DFT results

| formula | symmetry | method | contrast of the reflectance between polarisations at 1064 nm [points] |
|---|---|---|---|
| CuFPSr | P4/mmm, No. 123 | r2SCAN+rVV10 | 51 |
| S4Tm3 | I4/mmm, No. 139 | r2SCAN+rVV10 | 23 |
| rock-salt thulium monosulfide | - | r2SCAN+rVV10 | 0 |